{"compound": "one F atom on free-standing monolayer h-BN with a single N vacancy", "system": "the relaxed defect's two sides differ, and one is called the upper, where it lands from above", "method": "r²SCAN+rVV10", "maximum guest harmonic frequency in the rigid-sheet approximation [cm^-1]": 706, "wavenumber of the guest's 2nd highest vibration in the harmonic approximation (sheet immobilised) [cm^-1]": 277, "3rd largest harmonic wavenumber from the guest-only partial Hessian (sheet fixed) [cm^-1]": 192}
{"compound": "one C atom on free-standing monolayer 1H-WSe2 with one Se vacancy in the upper face", "system": "where it lands from above", "method": "r²SCAN+rVV10", "maximum guest harmonic frequency in the rigid-sheet approximation [cm^-1]": 638, "wavenumber of the guest's 2nd highest vibration in the harmonic approximation (sheet immobilised) [cm^-1]": 633, "3rd largest harmonic wavenumber from the guest-only partial Hessian (sheet fixed) [cm^-1]": 579}